First-principles data

Crystal	Space group	System	Functional	Remark	Mean outward NN displacement Δr around the defect [Å]	max. displacement of host atoms [Å]
Al3 Ir2 Rh1	P4/mmm, no. 123	neutral aluminum antisite on the iridium site (AlIr), calculated in a cell of 24 atoms	r²SCAN	-	0.044	0.059
NpIr2Si2	P4/nmm	neutral Ir vacancy (4-fold site), 40-atom cell	GGA-PBEsol	not the ground state	-0.169	0.176
B1 Fe6 Si2	P31m, no. 157	neutral iron antisite on the silicon site (FeSi), calculated in a cell of 27 atoms	r²SCAN	-	0.063	0.189
Ag1 Ga2 La8	P-1, no. 2	neutral gallium monovacancy (VGa), calculated in a cell of 33 atoms	GGA-PBEsol	-	-0.065	0.961
Rh1 Ru5	C2/m, no. 12	neutral rhodium monovacancy (VRh), calculated in a cell of 36 atoms	r²SCAN	-	-0.027	0.056
Cd7 Se6 Te1	R3m, no. 160	neutral selenium monovacancy (VSe) (site 6 of 6), calculated in a cell of 42 atoms	r²SCAN	-	-0.113	0.916
Pt1 S4 V1	C2/m, no. 12	neutral platinum monovacancy (v(Pt)), calculated in a cell of 36 atoms	r2SCAN+D3(BJ)	-	-0.076	0.576
In2Ga2P3As	Amm2	neutral P-on-In antisite, 32-atom cell	r²SCAN	-	-0.106	0.340
1T-PtSe2	P-3m1, no. 164	neutral selenium antisite on the platinum site (SePt), calculated in a cell of 27 atoms	r2SCAN+D3(BJ)	-	0.125	0.127
Al4 As1 N2 P1	P3m1, no. 156	neutral nitrogen monovacancy (VN) (site 2 of 2), calculated in a cell of 32 atoms	r²SCAN	-	-0.054	0.531
ScV3B8	P6/mmm	neutral V-on-Sc antisite, 48-atom cell	r²SCAN	-	-0.042	0.050
Mn2 Pt9 W1	P4/mmm, no. 123	neutral manganese monovacancy (VMn), calculated in a cell of 24 atoms	r²SCAN	-	-0.027	0.077
Al1 Cu1 Ti1	P-6m2, no. 187	neutral aluminum antisite on the copper site (AlCu), calculated in a cell of 36 atoms	r²SCAN	-	0.089	0.089
Al2 B3 In1 N6	Cm, no. 8	neutral aluminum monovacancy (VAl) (4-fold site), calculated in a cell of 36 atoms	r²SCAN	-	0.144	0.692
Ag1 Ge2 Sr2	C2/m, no. 12	neutral silver monovacancy (VAg), calculated in a cell of 30 atoms	GGA-PBEsol	-	0.098	0.257
Al7P2As5	I-4m2	neutral Al-on-As antisite (site 2 of 3), 70-atom cell	HSE	-	0.113	0.170